Simulation summary

Compound & Space group & Case & Theory & Remark & Result \\
\hline
In$_{2}$CoSc$_{3}$ & P4/mmm, #123 & -1.2% (110) biaxial strain & PBEsol & - & volume 19.0 Å³ per atom \\
TaCrMn & Imma & - & r²SCAN+rVV10 & - & density of states within about 0.2 eV of the Fermi level 0.868 states/eV per atom; spin polarisation near the Fermi level 34.87 %; largest spin moment on one atom 2.053 μB \\
Pd$_{2}$LaBaSb$_{2}$ & P$\bar{3}$m1, #164 & - & PET-OMat-S (machine-learned potential) & - & shear modulus (Hill average) 20.20 GPa; Young's modulus (Hill average) 54.63 GPa; elastic constant C11 112.4 GPa; elastic constant C12 78.50 GPa; elastic constant C13 38.15 GPa; elastic constant C33 65.26 GPa \\
Ga$_{2}$Li$_{2}$Se$_{3}$Te & C2, #5 & +2% equibiaxial strain in (010), other strain components zero & PBEsol & - & lowest optical phonon at the zone centre (negative if imaginary) 61.44 cm⁻¹; mean electronic relative permittivity 6.460; long-wavelength refractive index (mean over directions) 2.542 \\
NbTe3Se8 & C2/m & - & r²SCAN+D3(BJ) & - & mean distance from Te to its 4 nearest neighbours 2.802 Å; mean distance from Nb to its 4 nearest neighbours 2.604 Å \\
PbBaF$_{6}$ & R$\bar{3}$, #148 & shear strain of +4.5% between the [1$\bar{1}$00] and [0001] directions & PBEsol+D3 & - & computed smallest direct gap 3.241 eV \\
ZnVZr$_{2}$ & P4/mmm, #123 & - & TM & doubtful: it includes the strain energy of another functional's geometry & formation energy -0.05 eV per atom \\
rhombohedral TaBiBa$_{2}$O$_{6}$ & - & 15 GPa & r2SCAN & - & volume 14.4 Å³ per atom \\
MgVGe & P4/nmm & - & PET-MAD-S 1.6 (machine-learned potential) & - & bulk modulus 92 GPa \\
WRu4Al3 & I4/mmm & -0.75% uniaxial strain along [100] & HSE06 & - & density of states within about 0.2 eV of the Fermi level 0.202 states/eV per atom; uniaxial stress, positive in tension -2.897 GPa \\
Nd$_{2}$PSb & P4/mmm, #123 & lattice fixed to that of La$_{2}$PSb & MACE-MPA-0 (machine-learned potential) & without LO-TO splitting & highest zone-center phonon 137 cm⁻¹ \\
MgCd3Zn3Te7 & R3m & - & PET-OMat-S (machine-learned potential) & without LO-TO splitting & highest zone-center phonon 267 cm⁻¹ \\
BiMgSbF$_{12}$ & P1, #1 & +3% equibiaxial strain in (001), other strain components zero & rVV10 & - & computed smallest direct gap 2.427 eV \\
FeMn$_{2}$CrSc$_{2}$ & C2/m, #12 & - & PBEsol & doubtful; without LO-TO splitting & highest zone-center phonon 332 cm⁻¹ \\
Cs2K2ZnAs2 & R-3m & - & r2SCAN & - & hole mass (harmonic mean over directions) 1.723 m_e \\
BiSb$_{3}$S$_{6}$ & Cm, #8 & - & HSE06+D3(BJ) & - & computed band gap 1.10 eV \\
In$_{2}$AuBaSi & I4mm, #107 & - & PBEsol & - & density of states within about 0.2 eV of the Fermi level 0.349 states/eV per atom; shear modulus (Hill average) 29.30 GPa; Young's modulus (Hill average) 75.97 GPa; elastic constant C11 82.35 GPa; elastic constant C12 49.34 GPa; elastic constant C13 48.95 GPa \\
AlAgPdHf & F$\bar{4}$3m, #216 & - & HSE06 & - & elastic constant C44 56.45 GPa; Poisson's ratio (Hill average) 0.402 \\
InSb$_{3}$STe$_{5}$ & Cm, #8 & - & PBEsol+D3(BJ) & doubtful: it includes the strain energy of another functional's geometry & formation energy -0.14 eV per atom \\
AgRb$_{3}$Te & P6$_{3}$/m, #176 & - & revTPSS & doubtful: it includes the strain energy of another functional's geometry & formation energy -0.51 eV per atom \\
In2Ga3BSb6 & Pmm2 & - & AM05 & - & density of states within about 0.4 eV of the Fermi level 0.090 states/eV per atom \\
YPdAu4 & R3m & - & MACE-MPA-0 (machine-learned potential) & - & formation energy -0.53 eV per atom \\
MgCdZn2S4 & R3m & - & PBEsol & - & bulk modulus 67 GPa \\
Cu$_{3}$MoTi$_{4}$ & P4/mmm, #123 & - & EAM (force field) & without LO-TO splitting & highest zone-center phonon 251 cm⁻¹ \\